1. F2/Si(111):H, with each top-layer Si bonded to a single H, coverage 0.87 per nm², reacted: split into 2 × F (on Si), 1 F-F bond opened: ωB97M-V//r2SCAN+rVV10 (remark: not checked against measurements) reactive adsorption energy from the gas (negative if exothermic) -7.38 eV
2. Si0.5Ge0.5(100), with OH on each dimer's Si and H on its Ge, on alternate sides of the row, recoil ejection of OH from the surface, whole OH group kicked along the outward surface normal, 1 O–Si bond to the surface, group's O atom 0.57 Å below the topmost atom, 1.22 nm² cell, 0 K: r2SCAN molecular dynamics (remark: not checked against measurements; the threshold for a recoil of one of its atoms alone could be quite different) threshold energy for recoil ejection 5.67 eV, threshold recoil energy as a multiple of the removal energy without relaxation 1.20
3. HF adsorbed on Rh(111): r2SCAN+rVV10//rev-vdW-DF2 (remark: the same calculation in rev-vdW-DF2 missed its lab check; the slab's lower magnetic state isn't used) adsorption energy ΔE_ads (exothermic negative) -0.25 eV
4. BH3 on acac-precovered Ru(0001) (2.5 acac/nm²), 1.59 nm² cell, acac: acetylacetonate: RPBE//rev-vdW-DF2 (remark: the same calculation in rev-vdW-DF2 missed its lab check on clean surfaces; the clean surface's cell may differ in width) shift in adsorption energy vs. the clean surface (positive if weaker) 0.40 eV
5. non-crystalline InGaZnO4, one H2O molecule, most favorable site in one cell, center to nearest glass atom 2.09 Å before insertion, shortest contact after insertion 1.45 Å for H–O, no thermal motion: r2SCAN+rVV10 (remark: a learned potential made the glass; for the intact gas, which may also react with the glass) 7th highest harmonic vibrational wavenumber of the guest in the rigid glass 500 cm-1, 8th highest harmonic vibrational wavenumber of the guest in the rigid glass 310 cm-1, 9th highest harmonic vibrational wavenumber of the guest in the rigid glass 170 cm-1
6. TiO2 in the rutile structure, I212121 phase, (001) film, 25% of the mismatch to MoO2 accommodated by strain: PBEsol (remark: not checked against measurements; its symmetry isn't settled; a negative frequency is imaginary) lowest zone-centre optical mode frequency (24-atom cell, LO–TO splitting neglected) -11 cm-1, highest Γ-point optical phonon frequency (24-atom cell, without LO-TO splitting) 778 cm-1
7. gaseous WOBr⁺, triplet, cation of: bromooxotungsten: ωB97X-D3(BJ) zero-point vibrational energy (ZPVE) 0.103 eV
8. fcc Cu(111)/N-terminated rocksalt TiN(111)/fcc Cu(111) heterostructure with a TiN thickness of 11 atomic planes, bottom/middle/top, surface cell ratio 13:9:13, ε_max = 1%, in-plane rotation of close-packed rows between adjacent crystals 14° (lower interface), 14° (upper interface), leads co-oriented: r²SCAN (remark: an idealized interface) interface spacing between the bottom Cu and TiN 1.76 angstrom, shortest interfacial Cu-N distance, bottom Cu to TiN 1.91 angstrom, shortest interfacial Cu-Ti distance, bottom Cu to TiN 2.79 angstrom
9. six-coordinate site of α-AlF3(01-12), ligand transfer F* + CCl4 → Cl* + CFCl3, which hands Cl to a top Al atom (originally bonded to 6 F), 1.92 nm² surface cell: rev-vdW-DF2//r2SCAN+rVV10 (remark: r2SCAN+rVV10 missed its lab check on barriers; a higher saddle may lie on the way; the barrier may be largely the molecule's release from another site; the saddle may be that of another motion) forward activation barrier starting from the adsorbed reactant 0.74 eV, TS energy relative to separated reactants 0.23 eV, reverse activation energy from an intermediate 0.74 eV, overall activation barrier including product desorption (maximum energy increase from any state to a subsequent one) 0.74 eV
10. N on O's site in amorphous In-Ga-Zn oxide (In:Ga:Zn = 10:1:1), at an O site originally bonded to Ga at 1.84 Å, In at 2.04 Å, In at 2.14 Å: r²SCAN (remark: a learned potential made the glass; not checked against measurements, and a related check on crystals missed; the RPA puts such levels lower in energy; one site in one model) (+1/−1) defect level below the bottom of the conduction band 0.46 eV
11. isolated neutral Sc–Tc atom pair, lowest-lying state found, central collision (b = 0), energy in the centre-of-mass frame: scalar-relativistic ωB97M-V (remark: not checked against measurements) closest-approach distance at 1 eV 1.626 angstrom, closest-approach distance at 3 eV 1.546 angstrom, closest-approach distance at 10 eV 1.408 angstrom, closest-approach distance at 30 eV 1.236 angstrom, closest-approach distance at 100 eV 1.008 angstrom, closest-approach distance at 300 eV 0.801 angstrom
12. Mo(110) with 3.6 F per nm² on its terrace, etch step *MoOF + *F → MoOF2(g) (the Mo is an adatom, and takes F from the terrace), 1.12 nm² cell: r2SCAN+rVV10 (remark: the open-shell product is less sure) ZPE correction to ΔEr to the separated products -0.04 eV
13. Se vacancy with added O near the interface of amorphous HfO2 on monolayer WSe2, within 1L WSe2, 1.6 Å away from interface no. 1: HISS (remark: one site in one model; shallow levels aren't counted) energetically favoured defect charge q throughout the energy gap of single-layer WSe2 0.00 e
14. gas-phase electron-impact dissociative ionization SnCl(NH2)2 + e⁻ → NH2⁺ + SnCl(NH2) + 2e⁻: B2GP-PLYP-D3(BJ)//ωB97X-D3(BJ) (remark: not checked against measurements) thermochemical threshold at 0 K 12.18 eV
15. amorphous SiO2 with 4.1 OH per nm², reaction O-H* + Hf(NEtMe)4 → O-Hf(NEtMe)3* + HNEtMe (Hf(NEtMe)4 = tetrakis(ethylmethylamido)hafnium) at a full inhibitor layer of acetic acid (bound by AcOH + OH* → C2H3O2* + H2O; 3.4 per nm²), less one molecule per cell,, 1.45 nm² cell: rev-vdW-DF2//r2SCAN+rVV10 (remark: not checked against measurements; one patch of a glass that a learned potential made; the slab has a lower form) energy of the adsorbed products relative to the separated reactants -1.88 eV
16. the aqueous half-reaction [RuF(OH)4(H2O)]⁻ + e⁻ ⇌ [RuF(OH)4(H2O)]²⁻: ωB97M-V/C-PCM//B3LYP-D4 with no outer waters and a literature proton hydration energy (remark: the same calculation in ωB97M-V/SMD missed its lab check) standard potential E° vs. SHE -0.55 V
17. Al(CH3CH(CH2)CH3)Cl2* on Al/Sc-terminated Al3Sc(111): rev-vdW-DF2 length of the longest Al-Cl bond within the adsorbed species 2.45 angstrom
18. amorphous In-Ga-O with In:Ga = 3:1, In atom (bonded to 6 O at 2.11 to 2.45 Å), quenched, defect-free, sample ID 4: r2SCAN with semicore states (remark: such values missed their lab check, which had only other elements; a learned potential made the glass) C_Q (e²qQ/h) of ¹¹⁵In -139 MHz
19. Fe on Rh(100) in pseudomorphic registry: PBEsol (remark: the same calculation in r2SCAN+rVV10 missed its lab check on wetting) ΔE per atom for adding monolayer 1 from unstrained bulk metal (< 0 for wetting) 0.12 eV, film growth energy per atom for monolayer 2, referenced to the relaxed bulk metal 0.09 eV, film growth energy per atom for monolayer 3, referenced to the relaxed bulk metal 0.02 eV, excess surface energy of the monolayer-covered substrate over the bare substrate, bulk-metal reference 0.26 J/m2, Eb per atom at 1 ML vs. free atoms (positive = bound) 5.54 eV, burial energy per atom of the first monolayer, below the substrate's top layer -0.26 eV
20. Co (P6_3/mmc, hexagonal), (0001) cleavage with S replacing Co atoms at the fracture plane, S coverage 4.78 atoms nm⁻² or 1 per 4 primitive 1×1 cells, no net cell charge, cleavage through a 1.98 Å interlayer gap: r2SCAN+rVV10 on rescaled PBEsol geometries (remark: not checked against measurements) rigid ΔW_sep per S atom (doped minus pure crystal) -1.72 eV, critical cleavage stress σc for rigid separation, estimated at the PBEsol peak-stress opening 26.3 GPa, estimated change in peak cohesive stress (σ_max − σ_max,pure)/σ_max,pure at the PBEsol peak-traction opening -28.8 %
21. 5-layer stack of WS2 in AbA BcB CaC AbA BaB stacking, bottom-up stacking notation, uppercase anions: rev-vdW-DF2 with spin-orbit coupling (remark: not checked against measurements) mean electrostatic potential at the atomic positions in layer 2 referenced to that in layer 1 (bottom layer counted first) -51.7 mV, mean electrostatic potential at the atomic positions in layer 3 referenced to that in layer 2 (bottom layer counted first) -60.7 mV, mean electrostatic potential at the atomic positions in layer 4 referenced to that in layer 3 (bottom layer counted first) -61.0 mV, mean electrostatic potential at the atomic positions in layer 5 referenced to that in layer 4 (bottom layer counted first) -9.1 mV
22. the gas-phase dissociative electron attachment e⁻ + SnH3 → SnH2⁻ + H: B2GP-PLYP-D3(BJ)//ωB97X-D3(BJ) (remark: not checked against measurements) thermochemical threshold at 0 K 0.83 eV
23. NH2/NH-terminated amorphous Si3N4 (4.3 NH2/nm², 4.3 NH/nm²), reaction [C7H5O2]* + MoO2Cl2 → Cl* + [C7H5O2]MoO2Cl at a full inhibitor layer of benzoic acid (bound by PhCOOH + NH2* → C7H5O2* + NH3; 4.3 per nm²), less one molecule per cell,, 10 Pa gas pressure, 1.16 nm² cell: transition-state theory on r2SCAN+rVV10 (remark: not checked against measurements; from a constrained structure, not a true saddle; its edge-sharing tetrahedra may be unusually reactive; one patch of a glass that a learned potential made; the slab has a lower form; the true top may be higher; with estimated vibrations) log₁₀ of the net reaction rate per surface site (s⁻¹) at 250 °C, side reactions ignored -8.5, log₁₀ of the net reaction rate per surface site (s⁻¹) at 400 °C, side reactions ignored -6.8, log₁₀ of the net reaction rate per surface site (s⁻¹) at 550 °C, side reactions ignored -5.6
24. a-InGaZnO (In:Ga:Zn = 2:1:1), O atom (neighbours Ga at 1.84 Å (which has 4 O), Zn at 1.94 Å (4 O), In at 2.03 Å (6 O)), defect-free quenched configuration #3, spectral broadening 1 eV, measured ZnO peak used as the energy calibration standard: r2SCAN with half a core hole (remark: not checked against measurements; a learned potential made the glass) height of the only peak in the O K-edge absorption cross-section 1.12 Mb